First-principles data

| compound | symmetry | functional | remark | result |
|---|---|---|---|---|
| Sc6MgPt5 | Immm | r2SCAN meta-GGA | - | resistivity times mean free path along worst axis 21.7 ×10⁻¹⁶ Ω m² |
| Y-Mg-Zn compound Y2MgZn2 | P4/mbm, No. 127 | r2SCAN meta-GGA | - | volume 23.3 Å³ per atom |
| La5IrSb2 (lanthanum iridium antimonide) | Pnma, No. 62 | r²SCAN+rVV10 | - | states at the Fermi level per eV per atom of its element (La 5d) 0.80; states at the Fermi level per eV per atom of its element (La 4f) 0.089; states at the Fermi level per eV per atom of its element (Ir 5d) 0.19; states at the Fermi level per eV per atom of its element (Sb 5s) 0.007; states at the Fermi level per eV per atom of its element (Sb 5p) 0.10 |
| CsYbCoS3 (cesium ytterbium cobalt sulfide) | Cmcm, No. 63 | r²SCAN+rVV10 | - | quadrupole coupling size (Co) 16.6 MHz; highest NQR line (Co) 3.17 MHz |
| Rh4Zn3Si (rhodium zinc silicide) | R-3m, No. 166 | r2SCAN meta-GGA | - | volume 13.0 Å³ per atom |
| Sr-Pd-Sn compound SrPdSn2 | Cmcm, No. 63 | r2SCAN meta-GGA | - | formation energy -0.72 eV per atom |
| YbAtF | P4/nmm, No. 129 | r²SCAN+rVV10 | - | field gradient Vzz (At) -3.13 ×10²¹ V/m²; field gradient's asymmetry (At) 0.00; field gradient Vzz (F) -0.43 ×10²¹ V/m²; field gradient's asymmetry (F) 0.00 |
| BaYAgO3 (barium yttrium silver oxide) | P21/m, No. 11 | r2SCAN meta-GGA | - | electron effective mass 0.81 electron masses |
| Ru5CuSi4 (ruthenium copper silicide) | P4/mmm, No. 123 | r2SCAN meta-GGA | - | mean Bader charge (Ru) -0.72 e; mean Bader charge (Cu) 0.11 e; mean Bader charge (Si) 0.88 e |
| LaPd2B2C | I4/mmm | r2SCAN meta-GGA | - | volume 13.4 Å³ per atom |
| LiPdRhF6 (lithium palladium rhodium fluoride) | P-31c, No. 163 | HSE06 hybrid DFT | - | calculated band gap 3.39 eV |
| Cs8Sb2Po | Immm | r²SCAN+rVV10 | - | nearest neighbours (Cs–Sb) 3.85 Å; nearest neighbours (Cs–Po) 3.86 Å; nearest neighbours (Cs–Cs) 3.89 Å |
| Na2AgAs (sodium silver arsenide) | Cmcm, No. 63 | r²SCAN shifted to the HSE06 gap | - | refractive index at long wavelengths 3.10; electronic permittivity 9.63; refractive index at 589 nm 3.48; birefringence at long wavelengths 0.770; birefringence at 589 nm 1.191; onset of direct absorption at 1 per μm 1.55 eV |
| Ba2Cd2Sb3 (barium cadmium antimonide) | C2/m, No. 12 | r²SCAN+rVV10 shifted to the HSE06 gap | - | calculated onset above band gap 0.04 eV; onset of direct absorption at 10 per μm 1.49 eV; direct absorption at 589 nm 20 per μm; efficiency of an ideal solar cell 0.5 μm thick by direct absorption 12.6 % |
| Nd2(C2O4)(HPO3)2·4H2O | P-1, No. 2 | r2SCAN meta-GGA | 4f levels left out | gap slope with pressure 10.8 meV/GPa; calculated gap slope with log volume -0.35 eV; calculated least direct gap slope with log volume 0.26 eV; hydrostatic bulk modulus 32.5 GPa |
| Mg3CuAl3Si2 (magnesium copper aluminum silicide) | P-62m, No. 189 | r2SCAN meta-GGA | - | width of hyperbolic range 0.00 eV; mean interband ε2 from 800 to 2500 nm 26 |